NaInTe2 (R-3m) | DFT-HSE06 | theoretical band-gap energy 0.52 eV
Na2AlWO5F (#74) | DFT-HSE06 | theoretical band-gap energy 3.95 eV
Cu2Ti3O7 (P-1) | DFT-HSE06 | theoretical band-gap energy 2.41 eV
NaLiBe3O4 (#87) | DFT-HSE06 | theoretical band-gap energy 7.46 eV